Simulation summary

compound  space group  system  method  result
Co₂BeB  P6̄m2  (112̄0)-oriented surface  r²SCAN  work function 4.63 eV
GeW₂O₇  P1̄  -  r²SCAN  density 8.55 g/cm³; energy above competing phases 83 meV/atom; cohesive energy 6.03 eV/atom; states at Fermi level 0.07 per eV per atom
Li₃O  Fd3̄m  -  r²SCAN  volume 14.7 Å³ per atom
manganese tellurite  Pnma  start: HSE06  G0W0 from HSE06  band gap by G0W0 from HSE06 4.89 eV; least direct gap within one spin by G0W0 from HSE06 5.05 eV; splitting of the conduction edge between the spins by G0W0 from HSE06 0.00 eV; splitting of the valence edge between the spins by G0W0 from HSE06 0.00 eV